First-principles data

1. Ce3In (Pm-3m), +1.5% biaxial strain in the (110) plane: PET-OMat-S (machine-learned potential) E_strain 3.829 meV atom⁻¹, half-trace of the in-plane stress tensor (compression negative) 1.411 GPa
2. hexagonal cadmium telluride (#186), ε_[1-100] = +1.5%, uniaxial: PET-OMat-S+D3(BJ) (machine-learned potential) E_strain 0.830 meV atom⁻¹, σ (uniaxial, tension positive) 0.512 GPa
3. CdS (P63mc), +1% biaxial strain in the (10-10) plane, other dimensions held: Stillinger-Weber (force field) E_strain 2.296 meV atom⁻¹, half-trace of the in-plane stress tensor (compression negative) 1.474 GPa
4. orthorhombic Ni2GeSi (#26), under biaxial strain of +1% in the (010) plane, other dimensions fixed: PET-MAD-S 1.6 (machine-learned potential) E_strain 2.746 meV atom⁻¹, half-trace of the in-plane stress tensor (compression negative) 3.388 GPa
5. orthorhombic In2TeS (#46), -2.4% (001) biaxial strain: PET-MAD-S 1.6 (machine-learned potential) E_strain 4.680 meV atom⁻¹, half-trace of the in-plane stress tensor (compression negative) -1.052 GPa
6. tetragonal BaPbTi2O6 (#123), -2.25% (001) biaxial strain: SevenNet-0 (machine-learned potential) E_strain 13.04 meV atom⁻¹, half-trace of the in-plane stress tensor (compression negative) -7.537 GPa
7. tetragonal SrLaGaO4 (strontium lanthanum gallate) (#107), ε_[110] = +1%, uniaxial: PET-OMAD-S+D3(BJ) (machine-learned potential) E_strain 0.613 meV atom⁻¹, σ (uniaxial, tension positive) 1.476 GPa
8. tetragonal Pb2TiSnO6 (#107), +0.8% (001) biaxial strain: MACE-MPA-0 (machine-learned potential) E_strain 1.042 meV atom⁻¹, half-trace of the in-plane stress tensor (compression negative) 1.546 GPa
9. orthorhombic Ru2NiAl3 (#65), under biaxial strain of +1.5% in the (001) plane, other dimensions fixed: SevenNet-l3i5 (machine-learned potential) E_strain 8.280 meV atom⁻¹, half-trace of the in-plane stress tensor (compression negative) 6.434 GPa
10. trigonal In2Ga2Se3Te (#156), [1-100]–[0001] shear strain: +1.5%: rev-vdW-DF2 E_strain 0.180 meV atom⁻¹, shear stress component 0.132 GPa
11. trigonal InAl2P3 (#156), -1.2% (0001) biaxial strain: PET-OMAD-S (machine-learned potential) E_strain 3.186 meV atom⁻¹, half-trace of the in-plane stress tensor (compression negative) -1.951 GPa
12. TaAs (I41md), -2.25% biaxial strain in the (001) plane, other dimensions held: SevenNet-0+D3(BJ) (machine-learned potential) E_strain 23.59 meV atom⁻¹, half-trace of the in-plane stress tensor (compression negative) -10.52 GPa
13. SrPSe3 (P21/c), +0.75% biaxial strain in the (001) plane: PBE E_strain 0.164 meV atom⁻¹, half-trace of the in-plane stress tensor (compression negative) 0.264 GPa
14. rhombohedral ScAlIn2O6 (#146), -1.2% (10-10) biaxial strain: r2SCAN E_strain 3.470 meV atom⁻¹, half-trace of the in-plane stress tensor (compression negative) -3.823 GPa
15. orthorhombic WMo3Ru12 (#25), ε_[001] = -3%, uniaxial: PET-OMat-S (machine-learned potential) E_strain 11.69 meV atom⁻¹, σ (uniaxial, tension positive) -10.01 GPa
16. trigonal Sr2H3I (#164), ε_[1-100] = +1%, uniaxial: PET-OMat-S (machine-learned potential) E_strain 0.107 meV atom⁻¹, σ (uniaxial, tension positive) 0.201 GPa